Cu2AuZn5 [Fmmm]; r2SCAN; magnitude of C<sub>Q</sub>(Au) 33.7 MHz; highest ν<sub>NQR</sub>(Au) 17.7 MHz